[r2SCAN] wurtzite zinc oxide (P63mc), Co atom occupying a Zn lattice site, neutral charge state, spin magnetic moment 3 μB: cobalt–oxygen distance for the 3 closest oxygen neighbors = 1.97 Å, longitudinal force constant ΦL(Co–O) for the 3 O atoms nearest to Co = 6.2 eV/Å², d(Co–O) for the 4th nearest O atom = 1.98 Å, Co–O stretching force constant for the 4th nearest O atom = 5.6 eV/Å²
[r2SCAN] m-hafnium oxide, Co atom occupying a Hf lattice site, charge state -2, 3 unpaired electrons: nearest-neighbor Co–O distance = 2.05 Å, bond-stretching force constant k between Co and its nearest O neighbor = 2.6 eV/Å², Co–O distance to the 2nd nearest O atom = 2.08 Å, Co–O stretching force constant for the 2nd nearest O atom = 2.4 eV/Å², d(Co–O) for the 3rd nearest O atom = 2.16 Å, Co–O stretching force constant for the 3rd nearest O atom = 0.8 eV/Å²